compound & space group & system & functional & remark & surface formation energy [J/m2] \\
\hline
tetragonal TiVFe$_6$ & P4/mmm & (111) facet & r²SCAN & - & 2.59 \\
CsBeBr3 & R3m & (12-32) surface & r2SCAN+rVV10 & perhaps lowered by a distortion & 0.22 \\
(H3O)2TiF6 & P41212 & (101) surface & r2SCAN+rVV10 & - & 0.21 \\
Cs2Te3 & Pnma & (011) surface & r²SCAN & - & 0.12 \\
monoclinic Mg$_2$HgTe$_3$ & Cc & (101) facet & r²SCAN & - & 0.30 \\
rhombohedral tin disulfide & R$\bar{3}$m & (0001) facet & r2SCAN+rVV10 & - & 0.14 \\
rhombohedral La$_3$Cu$_2$ & R$\bar{3}$ & (10$\bar{1}$1) facet & r²SCAN & - & 0.81 \\
monoclinic Ba$_2$TiOF$_6$ & Cc & (010) facet & r2SCAN+U+rVV10 & - & 0.61 \\
tetragonal ScRu$_2$Al & P4/mmm & (101) facet & r²SCAN & - & 2.06 \\
orthorhombic Ba$_3$ZnAl$_4$ & Pmmn & (010) facet & r²SCAN & - & 0.52 \\
orthorhombic Ca2Si & Pnma & (210) surface & r²SCAN & - & 0.82 \\
spinel ZnSc$_2$S$_4$ & - & (110) facet & r²SCAN & - & 0.86 \\